9R-SiC (R3m), (11-20) surface, slab: large
functional: the study of adsorption in HSE06 (starting from r²SCAN's structures)
adsorption energy of H by HSE06: -0.98 eV

orthorhombic hafnium germanide HfGe(001) (Cmcm)
functional: the study of adsorption in HSE06 (starting from r²SCAN's structures)
adsorption energy of H by HSE06: -0.54 eV
adsorption energy of N by HSE06: -1.49 eV
adsorption energy of H less that of N by HSE06: 0.95 eV

MgIn2SiP4 (I-42m), (102) surface, slab: large
functional: the study of adsorption in HSE06 (starting from r²SCAN+rVV10's structures)
adsorption energy of H by HSE06: -0.07 eV

monoclinic barium molybdenum oxide Ba3MoO6(11-2) (P21/c)
functional: the study of adsorption in HSE06 (starting from r²SCAN's structures)
adsorption energy of H by HSE06: -0.96 eV

monoclinic strontium bismuth oxide Sr8Bi8O19(100) (P21/m), slab: large
functional: the study of adsorption in HSE06 (starting from r²SCAN's structures)
adsorption energy of H by HSE06: 0.21 eV

triclinic potassium manganese sulfide KMnS2(010) (P-1), slab: large
functional: the study of adsorption in HSE06 (starting from r²SCAN's structures)
adsorption energy of H by HSE06: 0.12 eV

tetragonal barium silver gallium selenide Ba4AgGa5Se12(110) (P-4)
functional: the study of adsorption in HSE06 (starting from r²SCAN+rVV10's structures)
adsorption energy of H by HSE06: 0.94 eV

orthorhombic K2Pt2V2OS7(100) (Pmn21), slab: large
functional: the study of adsorption in HSE06 (starting from r²SCAN+rVV10's structures)
adsorption energy of H by HSE06: 0.15 eV